ωB97X-D3(BJ) gives the gas-phase formation of TaH3I2 and BH2I from TaH2I3 and BH3 via ligand exchange a reaction entropy at 298 K and 1 bar of 36.0 J/(mol K) and a zero-point contribution to the reaction enthalpy of -3.0 kJ/mol.
ωB97X-D3(BJ) predicts that the gas-phase formation of In(CH3)F2 and Ga(CH3)2F from InF3 and Ga(CH3)3 via ligand exchange has a reaction entropy at 298 K and 1 bar of 19.7 J/(mol K) and a zero-point contribution to the reaction enthalpy of 2.6 kJ/mol.
ωB97X-D3(BJ) predicts that the gas-phase formation of WH4(O) and SiH3F from WH3(O)F and SiH4 via ligand exchange has a reaction entropy at 298 K and 1 bar of 17.7 J/(mol K) and a zero-point contribution to the reaction enthalpy of -1.6 kJ/mol.
ωB97X-D3(BJ) gives the bimolecular oxidative-addition reaction between CuI(g) and N2H4(g) producing Cu(NH2)2I(g) (remark: spin-contaminated; the path may end in a higher isomer of the product) a reaction entropy at 298 K and 1 bar of -129.7 J/(mol K) and a zero-point contribution to the reaction enthalpy of -9.7 kJ/mol.
ωB97X-D3(BJ) predicts that the gas-phase ligand exchange Sc(acac)3 + BH3 → ScH(acac)2 + BH2OC(CH3)(CHC(CH3)(O)) (acac: acetylacetonate) has a reaction entropy at 298 K and 1 bar of 25.6 J/(mol K) and a zero-point contribution to the reaction enthalpy of 9.7 kJ/mol.
ωB97X-D3(BJ) (ωB97X-V for some structures) gives the bimolecular oxidative-addition reaction between Ru(C6H6)(g) and HBr(g) producing RuH(C6H6)Br(g) a reaction entropy at 298 K and 1 bar of -132.9 J/(mol K) and a zero-point contribution to the reaction enthalpy of 12.6 kJ/mol.
ωB97X-D3(BJ) gives the reaction of MoO2(CH3O)Br with CH3OH to form MoO2(CH3O)2 and HBr in the gas phase a reaction entropy at 298 K and 1 bar of -20.2 J/(mol K) and a zero-point contribution to the reaction enthalpy of -11.3 kJ/mol.
ωB97X-D3(BJ) gives the gas-phase formation of VOCl2I and AlClI2 from VOCl3 and AlI3 via ligand exchange a reaction entropy at 298 K and 1 bar of 20.8 J/(mol K) and a zero-point contribution to the reaction enthalpy of -0.2 kJ/mol.
ωB97X-D3(BJ) gives the gas-phase formation of Ru(C2H5)Cl3 and Zn(C2H5)Cl from RuCl4 and Zn(C2H5)2 via ligand exchange (remark: a ground state's spin is unsure) a reaction entropy at 298 K and 1 bar of 7.7 J/(mol K) and a zero-point contribution to the reaction enthalpy of 2.2 kJ/mol.
ωB97X-D3(BJ) gives the gas-phase protolysis Rh(C2H4)2(acac) + N2H4 → Rh(NH2NH)(C2H4)2 + Hacac (Hacac: acetylacetone (enol), acac: acetylacetonate) a reaction entropy at 298 K and 1 bar of 29.2 J/(mol K) and a zero-point contribution to the reaction enthalpy of -1.5 kJ/mol.
PBE0-D3(BJ) gives the gas-phase reaction Zn(C5Me5)2 → Zn(C5Me5) + C5Me5 (remark: not checked against measurements) a reaction entropy at 298 K and 1 bar of 179 J/(mol K).
ωB97X-D3(BJ) predicts that the reaction of SiH3N(CH3)2 with HBr to form SiH2BrN(CH3)2 and H2 in the gas phase has a reaction entropy at 298 K and 1 bar of -31.7 J/(mol K) and a zero-point contribution to the reaction enthalpy of -5.1 kJ/mol.
ωB97X-D3(BJ) predicts that the gas-phase protolysis Al(CH3CH(CH3)O)(CH3)2 + HI → Al(CH3CH(CH3)O)(CH3)I + CH4 has a reaction entropy at 298 K and 1 bar of -21.7 J/(mol K) and a zero-point contribution to the reaction enthalpy of 13.6 kJ/mol.
ωB97X-D3(BJ) predicts that the gas-phase protolysis AlH(CH3)2 + (CH3)3CNH2 → Al((CH3)3CNH)(CH3)2 + H2 has a reaction entropy at 298 K and 1 bar of -60.1 J/(mol K) and a zero-point contribution to the reaction enthalpy of -14.5 kJ/mol.
ωB97X-D3(BJ) gives the reaction of WO2Cl2 with H2O2 to form WO2(OOH)Cl and HCl in the gas phase a reaction entropy at 298 K and 1 bar of -16.3 J/(mol K) and a zero-point contribution to the reaction enthalpy of -8.9 kJ/mol.
ωB97X-D3(BJ) predicts that the gas-phase silylation Cu(P(CH3)3)Cp + SiH4 → Cu(P(CH3)3)(SiH3) + CpH has a reaction entropy at 298 K and 1 bar of 34.7 J/(mol K).
ωB97X-D3(BJ) predicts that the gas-phase abstraction Rh(MeCp)(chd) + H → Rh(cyclo[CH2CHCHCHCHCH])(MeCp) + H2 (chd: 1,3-cyclohexadiene) has a reaction entropy at 298 K and 1 bar of 30.6 J/(mol K) and a zero-point contribution to the reaction enthalpy of -9.2 kJ/mol.
ωB97X-D3(BJ) gives the gas-phase protolysis BI2CH3 + HI → BI3 + CH4 a reaction entropy at 298 K and 1 bar of -25.3 J/(mol K) and a zero-point contribution to the reaction enthalpy of 7.9 kJ/mol.
ωB97X-D3(BJ) predicts that the gas-phase reaction Al(CH3CH(CH3)O)(CH3)Cl + HCl → Al(CH3CH(CH3)O)Cl2 + CH4 has a reaction entropy at 298 K and 1 bar of -12.1 J/(mol K) and a zero-point contribution to the reaction enthalpy of 10.0 kJ/mol.
ωB97X-D3(BJ) gives the insertion reaction SiBr4 + SiF2 → SiBr3SiBrF2 in the gas phase a reaction entropy at 298 K and 1 bar of -153.4 J/(mol K) and a zero-point contribution to the reaction enthalpy of 7.4 kJ/mol.
ωB97X-D3(BJ) gives the gas-phase formation of InCl2F and SiClF3 from InCl3 and SiF4 via ligand exchange a reaction entropy at 298 K and 1 bar of 23.8 J/(mol K) and a zero-point contribution to the reaction enthalpy of -1.8 kJ/mol.
ωB97X-D3(BJ) predicts that the gas-phase oxidative addition Rh(C2H4)Cp + Cl2 → Rh(C2H4)CpCl2 has a reaction entropy at 298 K and 1 bar of -151.5 J/(mol K) and a zero-point contribution to the reaction enthalpy of 10.4 kJ/mol.
ωB97X-D3(BJ) predicts that the gas-phase formation of Ta(CH3O)4Cl and SiH2ClOCH3 from Ta(CH3O)5 and SiH2Cl2 via ligand exchange has a reaction entropy at 298 K and 1 bar of 3.2 J/(mol K) and a zero-point contribution to the reaction enthalpy of 3.1 kJ/mol.
ωB97X-D3(BJ) predicts that the gas-phase proton-transfer ligand exchange between MoOF4 and (CH3)2NNH2 forming MoO(CH3N(CH3)NH)F3 + HF has a reaction entropy at 298 K and 1 bar of -36.7 J/(mol K) and a zero-point contribution to the reaction enthalpy of -4.6 kJ/mol.